- cubic CaAgAuSn in No. 216, 119Sn nuclear gamma resonance (NGR) spectrum: r2SCAN meta-GGA δ(Sn) relative to CaSnO3 or SnO2 2.00 mm/s, tin quadrupole splitting Δ 0.00 mm/s
- monoclinic SbAs2P in No. 6: r2SCAN+rVV10 perceptual lightness L* 76, CIE 1976 a* coordinate 1, b* coordinate in CIELAB colour space -3, colour coordinate C* (CIELAB) 3
- tetragonal PaAmO4 in No. 123: r2SCAN meta-GGA calculated direct band gap 0.88 eV, calculated E_g^SOC 0.36 eV
- tetragonal MgZr4Pd5 in No. 123: r2SCAN meta-GGA C11 123 GPa, C12 120 GPa, C13 123 GPa, C33 168 GPa, C44 35.2 GPa, C66 43.8 GPa
- trigonal RbAuGa2Br8 in No. 147: r2SCAN+rVV10 formation energy from the elements -0.96 eV/atom
- orthorhombic Cs4P2Se6·4H2O in No. 58: r2SCAN shifted to the HSE06 gap calculated absorption onset relative to the band gap 0.56 eV, threshold energy for direct absorption of 10 per micrometer 3.76 eV, direct optical absorption coefficient α at λ = 589 nm 0.00 per μm, η_max of an ideal 0.5 μm thick solar cell (direct transitions only) 3.2 %
- rhombohedral Y6MoO12 in No. 148: GW (G₀W₀@r2SCAN) calculated bandgap 4.30 eV
- rhombohedral ordered Ba0.8Ca0.2Cl2 in No. 166: r2SCAN+SOC VB spin splitting 0.00 meV, spin-splitting parameter α of the valence band 0.00 eV Å, spin splitting of the conduction band 0.00 meV, coefficient α of the linear-in-k spin splitting in the conduction band 0.00 eV Å
- orthorhombic CdGeAsP in No. 24: r2SCAN meta-GGA ratio of bulk modulus to shear modulus 1.94, longitudinal sound velocity 4.73 km/s, transverse elastic wave velocity v_t 2.61 km/s, average sound velocity 2.91 km/s, Debye temperature (Θ_D) 302 K, amorphous limit of the lattice thermal conductivity 0.67 W/m-K
- rhombohedral EuAmO4 in No. 166: r2SCAN meta-GGA NN Am–O separation 2.15 Å, NN Eu–O separation 2.39 Å
- K3AgMn2Cl8 in P-3m1: r2SCAN+U+rVV10 splitting between the top valence band and the next same-spin band 0.19 eV
- monoclinic Ba2Pd2Al in No. 15: r2SCAN meta-GGA modulus of the palladium nuclear quadrupole coupling e²Qq/h 168 MHz, Pd NQR frequency ν_NQR (highest line) 49.2 MHz, Al-site V_zz -1.12 ×10²¹ V/m², asymmetry parameter η of the Al EFG tensor 0.60, modulus of the aluminum nuclear quadrupole coupling e²Qq/h 3.98 MHz, Al NQR frequency ν_NQR (highest line) 1.12 MHz